Calculated properties

| Crystal | Space group | System | Theory | Remark | Result |
|---|---|---|---|---|---|
| Mg2RaSeS2 | Immm | - | DFT-r2SCAN | - | highest Γ-point phonon frequency of the simulation cell 317.5 cm^-1; ΔE_mix vs. Immm RaMg2S3 and Immm RaMg2Se3 -4.199 meV per atom |
| HgCd2SeS2 | Imm2 | - | DFT-HSE06 | - | highest Γ-point phonon frequency of the simulation cell 278.3 cm^-1 |
| PbMgCs2S4 | I-42m | - | SevenNet-l3i5 (machine-learned potential) | - | highest Γ-point phonon frequency of the simulation cell 312.8 cm^-1 |
| silver indium sulfide | C2/m | - | DFT-PBEsol | doubtful: it relaxed to a cell whose proportions differ from the given one's by over 8% | highest Γ-point phonon frequency of the simulation cell 379.3 cm^-1 |
| ZrHfS4 | P2/m | - | rVV10 | - | highest Γ-point phonon frequency of the simulation cell 325.0 cm^-1; ΔE_mix vs. R-3m HfS2 and R-3m ZrS2 0.615 meV per atom |
| Mg5ZnO6 | P31m | - | DFT-PBEsol | - | highest Γ-point phonon frequency of the simulation cell 553.4 cm^-1; ΔE_mix vs. P63mc ZnO and P63mc MgO -3.562 meV per atom |
| Hg3BeTe2S2 | Cmm2 | - | SOGGA | - | highest Γ-point phonon frequency of the simulation cell 544.7 cm^-1 |
| Pt2RuIrO8 | Immm | - | HSEsol | doubtful: the cells may be in different spin or electronic states, so their differences needn't come from the stated change | highest Γ-point phonon frequency of the simulation cell 832.6 cm^-1 |
| GaAl2MgBa | F222 | - | MACE-MPA-0 (machine-learned potential) | - | highest Γ-point phonon frequency of the simulation cell 293.1 cm^-1; ΔE_mix vs. I-4m2 BaMgGa3 and I-4m2 BaMgAl3 26.72 meV per atom |
| BaMnSO | P21/m | -1% biaxial strain in the (010) plane | DFT-HSE06 | - | highest Γ-point phonon frequency of the simulation cell 645.0 cm^-1; largest single-site spin moment (m_max) 4.041 μ_B; strain energy 1.922 meV per atom; average in-plane stress (σ_xx + σ_yy)/2 (tensile > 0) -1.550 GPa |
| Sn4Si3Ge3 | Cm | - | DFT-r2SCAN | - | highest Γ-point phonon frequency of the simulation cell 384.0 cm^-1; ΔE_mix vs. C2/m Sn2Si3 and C2/m Sn2Ge3 7.016 meV per atom |
| Au2Rb2SeS | Amm2 | - | DFT-r2SCAN | - | highest Γ-point phonon frequency of the simulation cell 321.8 cm^-1 |